[HSE06 hybrid DFT] O-vacancy defect near the Hf0.5Zr0.5O2(100) (orthorhombic)/Al2O3 (amorphous) interface, 0.0 Å from interface 1 on the amorphous Al2O3 side (remark: one site in one model; this method missed its lab check): transition level above valence band of orthorhombic Hf0.5Zr0.5O2 (+1/0) = 4.49 eV